Computed values

orthorhombic Ti3InC [Cmcm], treated as non-magnetic by DFT (r2SCAN) -> V/N 15.4 Å³/atom
tetragonal Fe3Ni13 [P4/mmm] by DFT (r2SCAN) -> V/N 10.8 Å³/atom
tetragonal Hf7ZrO16 [I-4m2] by DFT (r2SCAN) -> V/N 11.1 Å³/atom
orthorhombic MgSn2Sb2 [Cmc2_1] by r²SCAN+rVV10 -> V/N 28.5 Å³/atom